Computed values

bixbyite In2O3 (Ia-3), pair made of a hydrogen interstitial and a fluorine interstitial, charge state 0 / r²SCAN (remark: such values missed their lab check, which had only other elements) / initial-state ΔBE(In 3d) vs. defect-free crystal (single atom at r = 5.9 Å from defect center): -0.18 eV